We ran r²SCAN+U on CoPt₂RhO₅ in Imm2, #44 (remark: the magnetic order is undecided) and found that its largest atomic moment is 2.51 μB, its magnetisation is 0.06 T, its size of the spin polarisation at Fermi level is 41 % and its lead of parallel spins over the best other order is -2 meV per magnetic atom.
We ran r²SCAN on CuB₃SeS₃ in Immm, #71 and found that its magnetic moment is 0.00 μB per atom.